{"formula": "the gas-phase reaction BiH2(nPr) → BiH + C3H8", "xc": "transition-state theory on ωB97M-V//PBE0-D3(BJ)", "remark": "not checked against measurements; the products need a change of spin", "log10 of the high-pressure-limit rate constant in s⁻¹ at 200 °C": -3.1, "log10 of the high-pressure-limit rate constant in s⁻¹ at 300 °C": -0.2, "log10 of the high-pressure-limit rate constant in s⁻¹ at 400 °C": 1.9}